Simulation summary

| Compound | Space group | Method | Result |
|---|---|---|---|
| monoclinic intermetallic Ca$_3$Pd$_2$Ag$_4$ | C2/m, no. 12 | DFT (r2SCAN) | 3d-projected local density of states at the Fermi level per eV per calcium atom 0.33; 4d-projected local density of states at the Fermi level per eV per palladium atom 0.14; 4d-projected local density of states at the Fermi level per eV per silver atom 0.033 |
| tetragonal ordered Hf$_{0.5}$Ti$_{2.5}$Ru$_2$ | P4/mmm, no. 123 | DFT (r2SCAN) | volume-normalised absorption cross-section of a small spherical particle in water over 400–700 nm 7.8 μm²/μm³; volume-normalised absorption cross-section of a small spherical particle in water over 700–1350 nm 3.9 μm²/μm³ |